Simulation summary

r2SCAN meta-GGA run on Cd2GaPN4 (Pmn21) (remark: without LO-TO splitting) finished: top zone-centre optical mode = 935 cm^-1
r2SCAN meta-GGA run on HfSnO4 (Cmmm), under an applied pressure of 9 GPa (remark: without LO-TO splitting) finished: top zone-centre optical mode = 832 cm^-1
DFT (PBEsol) run on PbSi3Ge4 (P3m1) (remark: without LO-TO splitting) finished: top zone-centre optical mode = 440 cm^-1
DFT (PBEsol) run on GaTaO4 (Cmmm) (remark: without LO-TO splitting) finished: top zone-centre optical mode = 818 cm^-1
PET-OMAD-S (machine-learned potential) run on BaRhSi2 (R-3m) (remark: without LO-TO splitting) finished: top zone-centre optical mode = 317 cm^-1
DFT (PBEsol) run on CdTl2Cl2 (I4/mmm) (remark: without LO-TO splitting) finished: top zone-centre optical mode = 151 cm^-1
r2SCAN meta-GGA run on BeGeP2 (I-42d) (remark: without LO-TO splitting) finished: top zone-centre optical mode = 601 cm^-1
HSE06 hybrid DFT run on Ni5Al4Si (P4/mmm) (remark: without LO-TO splitting) finished: top zone-centre optical mode = 369 cm^-1
PET-OMAD-S (machine-learned potential) run on MgMoPt6 (P4/mmm) (remark: without LO-TO splitting) finished: top zone-centre optical mode = 280 cm^-1
DFT (PBEsol) run on MgZn5S2Te4 (P3m1) (remark: without LO-TO splitting) finished: top zone-centre optical mode = 320 cm^-1
MACE-MPA-0 (machine-learned potential) run on NaAlSe2 (C2) (remark: without LO-TO splitting) finished: top zone-centre optical mode = 411 cm^-1
DFT (PBEsol) run on ZrFeIrIn (F-43m), at the lattice parameters of TiFeIrIn (remark: without LO-TO splitting) finished: top zone-centre optical mode = 250 cm^-1